DFT results

Within r2SCAN+rVV10, a Cr atom (in C5CrO5; bonded to 5 C, and to N of the surface) of the adsorbed product of the step Cr(CO)6 → Cr(CO)5* + CO on (0001)-oriented β-Si3N4 with surface concentrations of 6.0 × 10¹⁴ NH2/cm² and 6.0 × 10¹⁴ NH/cm² (coverage 0.67 per nm²) (remark: the product may have lower forms) is found to have a shortest bond length Cr-C of 1.83 Å, a longest bond length Cr-C of 1.89 Å, a bond length Cr-N (to the surface) of 2.23 Å and a height above the adsorbate-free surface's top heavy atom of 2.2 Å.